First-principles data

isolated O₂ molecule on free-standing graphene with a di-vacancy rimmed by 4 substitutional O atoms by RPBE-D3(0) on r2SCAN+rVV10 geometries (remark: r2SCAN+rVV10 missed its lab check on the few such cases measured; partly strain, at r2SCAN+rVV10's lattice constant) => energy relative to the free gas (at the transition state for passing through) 4.10 eV, barrier to pass through the sheet from its physisorption well 4.23 eV